Computed values

bare monoclinic-phase HfO2 (-111) substrate, surface O atom (bonded to 2 Hf, and to Hf of the adsorbate; 0.1 Å above the adsorbate-free surface's top heavy atom) beside intact adsorbed HfI4, coverage 0.76 per nm² by r2SCAN+rVV10 -> shortest O–Hf bond length 2.18 angstrom, d_max(O–Hf) 2.19 angstrom, O–Hf bond length to the adsorbate 1.98 angstrom